Computed values

| compound | case | theory | remark | adsorption energy before reaction (negative if bound) [eV] | reaction energy (from the separated reactants to the product) [eV] |
|---|---|---|---|---|---|
| Si(100)-(2×1), with one H on each dimer atom | etch step H2O2(g) → H2O (near the surface, with no covalent bond to it) + O (on its neighbour Ge and a further Si), with the surface's Ge-Si parted (the first reaction of H2O2 near the Si-Ge back bond of (*Ge)(*Si)(*SiH)SiH; Ge in place of one of the site's Si neighbours), 1.18 nm² cell | HSE06-D3(BJ)//r2SCAN+rVV10 | not checked against measurements | -0.25 | -4.02 |